Computed values

1. MgSiP$_2$(010) surface in Pna2$_1$, orthorhombic, thickness t = 8.1 Å: PBEsol CBM depth below vacuum 4.1 eV
2. YSc$_2$In$_3$N$_6$ in C2/m, monoclinic: PBEsol (remark: doubtful) effective mass of electrons 0.21 m_e
3. HfSeS, isolated sheet: r2SCAN CBM depth below vacuum 5.0 eV
4. GeC in P6$_3$/mmc, hexagonal, isolated sheet, 2-layer-thick film: HSE06 calculated E$_{gap}$ 1.8 eV
5. Zn2InAl3O8 in Cm, neutral O vacancy (site 2 of 8), 28-atom cell: PBE average outward displacement of the defect's nearest neighbors 0.045 Å, greatest distance moved by any host atom 0.638 Å
6. WC-type VN(11$\bar{2}$0) surface, thickness t = 9.5 Å: PBEsol DOS near E$_F$ (about ±0.2 eV) 0.535 states/eV per atom
7. IrCoSi2 in P21: PBE lattice parameter a 4.599 Å, b lattice parameter 4.633 Å, length of lattice vector c 4.625 Å, density ρ 10.36 g cm⁻³, nearest-neighbor distance averaged over all atoms 2.373 Å, β (conventional cell) 90.09 °
8. ordered W$_{0.5}$Mo$_{0.5}$S$_2$ in C2/m, monoclinic, isolated sheet, layer count 1: LDA ionization potential (IP) 6.1 eV